CdTe$_3$Zn$_2$ (space group Cc) | r²SCAN+rVV10 | maximum eigenvalue of the hole effective-mass tensor 0.64 m_0 | energy separation between the highest and second-highest valence bands at the VBM k-point 0.01 eV | smallest energy separation to the next band among states near the valence band maximum 0.00 eV | absolute VBM offset between spin channels 0.00 eV
Ba3In2O5F2 (space group I4/mmm) | r2SCAN (remark: or more) | maximum eigenvalue of the hole effective-mass tensor 50 m_0
Al$_2$Ba$_3$P$_4$ (space group Pnma) | r2SCAN | maximum eigenvalue of the hole effective-mass tensor 1.99 m_0 | energy separation between the highest and second-highest valence bands at the VBM k-point 0.13 eV | smallest energy separation to the next band among states near the valence band maximum 0.00 eV | absolute VBM offset between spin channels 0.00 eV
ordered Mg$_{0.75}$Zn$_{0.25}$Se (space group P$\bar{4}$3m) | r²SCAN+rVV10 | maximum eigenvalue of the hole effective-mass tensor 1.13 m_0 | energy separation between the highest and second-highest valence bands at the VBM k-point 0.00 eV | smallest energy separation to the next band among states near the valence band maximum 0.00 eV | absolute VBM offset between spin channels 0.00 eV
ordered Mg$_{0.5}$Zn$_{0.5}$O (space group P3m1) | a calculation of effective masses (r²SCAN on HSE06's structure, without spin-orbit coupling) | maximum eigenvalue of the hole effective-mass tensor 22.88 m_0 | DOS effective mass m$_d$* for holes 4.70 m_0 | energy separation between the highest and second-highest valence bands at the VBM k-point 0.00 eV | smallest energy separation to the next band among states near the valence band maximum 0.00 eV | absolute VBM offset between spin channels 0.00 eV
B$_2$S$_6$Sr$_3$ (space group C2/c) | r2SCAN (remark: or more) | maximum eigenvalue of the hole effective-mass tensor 50 m_0
GaO$_3$Sc (space group C2/m) | r2SCAN | maximum eigenvalue of the hole effective-mass tensor 10 m_0 | energy separation between the highest and second-highest valence bands at the VBM k-point 0.28 eV | smallest energy separation to the next band among states near the valence band maximum 0.22 eV | absolute VBM offset between spin channels 0.00 eV
Ba3GeO5 (space group I4/mcm) | r2SCAN (remark: or more) | maximum eigenvalue of the hole effective-mass tensor 50 m_0